LAK on r²SCAN geometries gives a Zn atom (neighbours O at 1.94, 1.96, 2.11, 2.18 and 2.39 Å; nearest metal Ga at 2.87 Å; 2.77 Å from the defect) at interstitial H (charge 0; as H on metal; nearest metals Zn at 1.8 Å, Zn at 1.9 Å, Ga at 2.5 Å, Zn at 2.8 Å and Ga at 3.2 Å) in InGaZnO4 quenched into the amorphous state at 3 K ps⁻¹ (remark: a learned potential made the glass; the structure isn't a minimum in HSE06; the isotropic part lacks core polarization; this form is never the stable one in HSE06) an isotropic ⁶⁷Zn hyperfine coupling of -9.9 MHz, a principal ⁶⁷Zn hyperfine value (smallest in size) of -9.7 MHz, a principal ⁶⁷Zn hyperfine value (middle in size) of -9.9 MHz and a principal ⁶⁷Zn hyperfine value (largest in size) of -10.2 MHz. ωB97M-V//r²SCAN+rVV10 predicts that the etch step (*NH)(*O)2SiF + HF(g) + HF(g) → (*O)2SiF2···*NH2 + HF(g) (HF adding across the Si-N back bond, with a second HF as the proton's relay; NH in place of one of the site's O neighbours) on α-cristobalite SiO2(101) with 4.9 single silanols per nm² (1.63 nm² cell) (remark: r2SCAN+rVV10 missed its lab check on barriers; a better way to the gas may need less) has an overall barrier (largest rise from any state to a later one, desorption included) of 0.63 eV.